- mercury-doped P6₃mc GaN with 1.39% substitution on the gallium sublattice (6.1×10²⁰ dopant atoms/cm³), periodic array of neutral dopants, at the undoped r2SCAN lattice, no spin-orbit coupling: TASK on r2SCAN geometries (remark: not checked against measurements; its carriers are neither clearly free nor bound) net magnetisation per impurity atom 0.98 μB, site-projected magnetic moment of Hg 0.07 μB, magnetic moment on the neighbours of Hg 0.43 μB
- cubic Y2O3, F(O)–Zr(Y) center, charge -1, spin 1/2, on the Y site with 6 O at a mean 2.28 Å, about C1 symmetry, nucleus: O with 4 Y at 2.23 to 2.28 Å, 4.06 Å from the atom with the most spin: PBEsol on HSE06 geometries ¹⁷O isotropic hyperfine coupling constant -11.9 MHz, electron–nuclear dipolar coupling constant T for ¹⁷O (A∥ = A_iso + 2T) -2.83 MHz, ¹⁷O quadrupolar coupling constant CQ -0.82 MHz, ∫(ρ↑ − ρ↓) dV over the atom's Voronoi cell 0.056 electrons
- α-quartz GeO2 [P3_121], V(Ge)–H(i) center, charge -1, C1 symmetry, atom: the defect's H, with 1 O as neighbours: r2SCAN meta-GGA H...O separation to the closest acceptor toward which the O-H bond is directed 1.61 Å, oxygen–oxygen distance from the donor to the closest acceptor that its O–H bond points towards 2.57 Å, O-H···O angle to the nearest acceptor that the O-H bond points toward 157 °
- step CH3CH2OH* + I* → CH3CH2O* + HI* on Mo(110) with a preadsorbed I coverage of 5.3 nm⁻², 1.12 nm² cell: optB88-vdW//rev-vdW-DF2 (remark: the same calculation in rev-vdW-DF2 missed its lab check on clean surfaces' barriers; the layer rearranges into a higher form than its reference, and a lower one may exist) ETS − EIS, with the reactants adsorbed separately as the initial state 1.46 eV, reverse activation barrier from the separately adsorbed products 0.70 eV, change in transition-state energy from the clean surface, with both energies relative to the gas 1.30 eV